First-principles data

According to r2SCAN+U+rVV10, LiV2OF7 (space group C2/m) has a density of 3.70 g/cm³ and an energy above competing phases of 126 meV/atom.
At the r2SCAN meta-GGA level, ilmenite-type CaPbO3 (space group R-3, #148) shows a density of 6.78 g/cm³, an energy above competing phases of -20 meV/atom and a cohesive energy of 4.62 eV/atom.
According to r2SCAN meta-GGA, CrGe2 (space group I4/mcm, #140) has a density of 7.00 g/cm³, an energy above competing phases of 115 meV/atom, a cohesive energy of 3.64 eV/atom and a states at Fermi level of 0.27 per eV per atom.
At the r2SCAN meta-GGA level, Y2PtGe (space group P2_1/m, #11) shows a density of 8.10 g/cm³, an energy above competing phases of -15 meV/atom, a cohesive energy of 5.65 eV/atom and a states at Fermi level of 0.18 per eV per atom.